Computed values

r²SCAN predicts that monoclinic Sr3NF3 [P21/m, No. 11] has a lowest Γ-point phonon frequency excluding acoustic modes (imaginary reported as negative) of 57.07 1/cm.

TASK gives monoclinic yttrium tungsten nitride YWN3 [Pm, No. 6] an average electron effective mass of 0.38 mₑ.

MACE-MPA-0 (machine-learned potential) gives tetragonal SmLa2O4Br [P4/mmm, No. 123] a mean atomic volume of 19.6 Å³ per atom.

r²SCAN predicts that monoclinic Cs4MoWO4S4 [C2, No. 5] has a mean atomic volume of 29.2 Å³ per atom.

MACE-MPA-0 (machine-learned potential) predicts that tetragonal Ti-Mo-Pt compound Ti4MoPt [P4/mmm, No. 123] has a mean atomic volume of 16.1 Å³ per atom.

PET-OMAD-S (machine-learned potential) gives Ca4Ag [I4/m] (remark: without LO-TO splitting) a highest-frequency Γ mode without LO–TO splitting of 186 1/cm.

AM05 gives tetragonal Cu-In compound CuIn2 [P4/mmm, No. 123] a mean atomic volume of 20.8 Å³ per atom.

HSE06 gives ZnAl2B6 [P6/mmm] a lowest Γ-point phonon frequency excluding acoustic modes (imaginary reported as negative) of 169.2 1/cm.

PBEsol+U predicts that NdRh2Pt3 [Cmmm] has a magnetic moment per atom of 0.50 μ_B/atom.

r2SCAN+rVV10 gives monoclinic ordered Sn2Se0.5S2.5 [Pm, No. 6] a mean atomic volume of 23.6 Å³ per atom.

PBEsol predicts that trigonal scandium yttrium gallium nitride Sc3Y2GaN6 [P3m1, No. 156] (remark: without LO-TO splitting) has a highest-frequency Γ mode without LO–TO splitting of 757 1/cm.

rev-vdW-DF2 predicts that orthorhombic Pb4SnS3Se2 [Imm2, No. 44] (-3% isotropic strain within the (100) plane) has a mean atomic volume of 27.4 Å³ per atom.

HSE06 predicts that cubic Nb-Ag-Ni compound NbAgNi4 [F-43m, No. 216] has a mean atomic volume of 12.4 Å³ per atom.

PBEsol gives trigonal CdZn5S4Se2 [P3m1, No. 156] (at 0.5 GPa) (remark: without LO-TO splitting) a highest-frequency Γ mode without LO–TO splitting of 341 1/cm.

LDA gives hexagonal Sr-Ag-Hg compound SrAg4Hg [P-6m2, No. 187] a mean atomic volume of 20.8 Å³ per atom.

SevenNet-0 (machine-learned potential) predicts that monoclinic InAl2NP2 [Cm, No. 8] has a bulk modulus B of 93 GPa.

r²SCAN gives monoclinic rubidium potassium sodium fluoride Rb2K3NaF6 [C2, No. 5] a theoretical band gap of 5.94 eV.

PET-OMAD-S (machine-learned potential) gives rhombohedral In4AlPSb4 [R3m, No. 160] a mean atomic volume of 31.5 Å³ per atom.

OFR2 gives trigonal TlGeSbBr6 [P312, No. 149] a formation energy of -0.81 eV per atom.

r²SCAN predicts that orthorhombic Ge7C [Pmm2, No. 25] has a formation energy of 0.27 eV per atom.

r²SCAN gives tetragonal V-Sn compound V2Sn [I4/mmm, No. 139] an a-axis lattice constant of 3.253 angstrom, a c-axis length of 8.882 angstrom, a theoretical density of 7.793 g cm⁻³, a mean nearest-neighbour distance of 2.640 angstrom, a shortest V–neighbor distance in the first coordination shell of 2.566 angstrom and a longest V–neighbour distance in the first coordination sphere of 2.832 angstrom.

LDA gives orthorhombic GaAlBP3 [Imm2, No. 44] a theoretical band gap of 0.70 eV.

PBEsol gives scheelite SrWO4 (uniaxially strained by +1.5% along [110], zero transverse strain) a theoretical direct gap Eg,dir of 4.421 eV.

OFR2 gives cubic Ti-Ni-Ag compound Ti2NiAg [Fm-3m, No. 225] a theoretical band gap of 0.00 eV.